Calculated properties

Crystal, Case, Functional, Remark, Result
α-cristobalite SiO2(101) with 4.9 single silanols per nm², "reaction O-H* + Sn(NMe2)4 → O-Sn(NMe2)3* + HNMe2 (first ligand exchange), 1.63 nm² cell", rev-vdW-DF2//r2SCAN+rVV10, r2SCAN+rVV10 missed its lab check on barriers; no saddle was found; the barrier from the intact adsorbed state is unknown, "max(E_j − E_i) over all states i and later states j of the reaction path, including the desorbed state 0.52 eV"
outward migration of atomic oxygen at the silicon-terminated (111) surface of CoSi₂, "from the preferred subsurface site in the top 2.58 Å to the preferred adsorption site, at 2.0 O atoms per nm²", rev-vdW-DF2, not checked against measurements; the thin clean slab is slightly more stable with its upper planes slid, overall activation energy (no ZPE) 0.61 eV; ΔZPE‡ -0.03 eV; frequency prefactor evaluated at 300 °C 6.3e+12 s⁻¹
S diffusion into the Ir(111) surface, "S areal density 1.7 nm⁻², initial state: most stable surface site, final state: most stable subsurface site no deeper than 2.15 Å", rev-vdW-DF2, not checked against measurements, overall activation energy (no ZPE) 4.32 eV; ΔZPE‡ -0.01 eV; frequency prefactor evaluated at 300 °C 4.9e+12 s⁻¹
Si(001)-2x1:Cl, "reaction Si2H6(g) + Cl* → SiH3* + SiH3Cl(g) (exchange with a surface group; the two bonds swap partners) at a surface Si atom, lateral cell area of 2.36 nm²", r2SCAN+rVV10, not checked against measurements; includes a rearrangement after desorption, "max(E_j − E_i) over all states i and later states j of the reaction path, including the desorbed state 2.37 eV"